Calculated properties

At the PBEsol level, tetragonal AuNbZr2 (P4/mmm) shows a Θ_D (elastic) of 250.3 K.
According to r2SCAN, BaCaSe2 (R-3m) has an elastic stiffness c33 of 75.98 GPa, an elastic stiffness c44 of 34.47 GPa, a ν_VRH of 0.246, a polycrystalline P-wave velocity of 4.250 km s⁻¹, a v_t (polycrystal) of 2.466 km s⁻¹ and a Θ_D (elastic) of 258.7 K.
According to MACE-MPA-0 (machine-learned potential), tetragonal CoCrPd2 (P4/mmm) has a bulk modulus K of 164 GPa.
According to PET-MAD-S 1.6 (machine-learned potential), Al5NP4 (Imm2) has a Θ_D (elastic) of 608.1 K.
At the PET-OMAD-S (machine-learned potential) level, hexagonal Ga2PdPtZr2 (P-6m2) shows an average volume per atom of 17 A^3/atom.
At the PBEsol level, LiAlS2 (I-42d) shows an electron effective mass of 0.43 m₀.
At the PET-OMat-S (machine-learned potential) level, orthorhombic Ca2NiRhZn (Imm2) (at 9 gigapascals) (remark: without LO-TO splitting) shows a highest Γ-point phonon frequency of 256 1/cm.
At the EAM (force field) level, Zr5Co (P4/mmm) (remark: without LO-TO splitting) shows a highest Γ-point phonon frequency of 211 1/cm.
According to PBEsol, PdPtAs4 (P21/c) has a v_t (polycrystal) of 2.856 km s⁻¹ and a Θ_D (elastic) of 362.2 K.
According to LDA, InGa2Zn (Pmmm) has a density of states within about 0.2 eV of the Fermi energy of 0.375 states/eV per atom and an average Fermi velocity of 9.965 10⁵ m/s.
According to MGGAC, Ti3MnFe2 (P4/mmm) has a magnetization M of 0.1 μB/atom.
At the rev-vdW-DF2 level, InCl3 (R-3) (at 3 GPa) shows a computed VBM–CBM gap of 3.3 eV.